formula & symmetry & case & functional & remark & result \\
\hline
hexagonal NdNi6Ge4 & No. 187 & Mg_i & r2SCAN meta-GGA & 4f moments left out & change of the cell's net moment with one Mg atom added 0.00 μB \\
monoclinic InGaTe3 & No. 9 & - & r2SCAN meta-GGA & - & density 5.43 g/cm³; energy above competing phases 3 meV/atom; cohesive energy 2.83 eV/atom \\
orthorhombic Ag7ZnCr8Hf8S32 & No. 42 & (001) surface & r2SCAN meta-GGA & - & surface energy 0.62 J/m2 \\
hexagonal LaTa7O19 & No. 188 & Al_i & the study of a defect (r²SCAN, against HSE06's band edges) & - & defect's formation energy in mid-gap, under the growth that favours it -3.54 eV; interstitial's formation energy in mid-gap, from its element -5.38 eV \\
La4Pb2C & I4/mmm & - & r2SCAN meta-GGA & - & shear modulus 30 GPa; Young's modulus 77 GPa \\
PbMg7Sb8F40 & P1 & - & HSE06 hybrid DFT & - & computed band gap with spin-orbit coupling 5.47 eV \\
Ta11RuSi24 & C2 & - & r2SCAN meta-GGA & - & density 8.95 g/cm³; energy above competing phases 27 meV/atom; cohesive energy 6.16 eV/atom; states at Fermi level 0.22 per eV per atom \\
rhombohedral MoCr7 & No. 166 & - & GGA-PBEsol & - & computed band gap 0.00 eV \\
Ta6Mo5Pt & Immm & - & r2SCAN meta-GGA & - & volume 16.6 Å³/atom \\
NaInTe2 & I4/mcm & (100) surface & HSE06, as a correction to r²SCAN+rVV10 & - & ionisation energy by HSE06 5.70 eV; electron affinity by HSE06 at the most stable face 4.41 eV \\
hexagonal Sc3GeN2 & No. 194 & - & HSE06 hybrid DFT & - & volume 13.9 Å³/atom \\
TlIn2GaSe4 & I222 & - & HSE06 hybrid DFT & - & computed least direct gap 0.70 eV; computed band gap with spin-orbit coupling 0.59 eV \\
tetragonal YCoBN & No. 129 & Vac_N (q = 0), N-rich chemical potentials & r2SCAN meta-GGA & - & defect formation energy 3.32 eV \\
cubic (SF6)7(AsF6) & No. 229 & - & rev-vdW-DF2 & the magnetic order is undecided & net moment 0.02 μB/atom \\
tetragonal ordered Fe3Sn0.5Si0.5 & No. 123 & - & r2SCAN meta-GGA & - & energy of formation -0.03 eV/atom \\
SrLa8Ir4 & C2/m & neutral Ir vacancy, Ir-rich & r2SCAN meta-GGA & - & defect formation energy 2.12 eV \\